Simulation summary

## Σ5 (310)[001] symmetric tilt coincidence-site-lattice boundary in CsCl-type IrAl with W occupying the Al site, solute swapped for an Al atom 1.3 Å from the plane of the boundary, one per 0.85 nm² of boundary area
r²SCAN results
remark: not checked against measurements
bulk-to-segregation-site energy difference for the solute, substitutional in bulk IrAl as reference (negative = exothermic segregation): -1.45 eV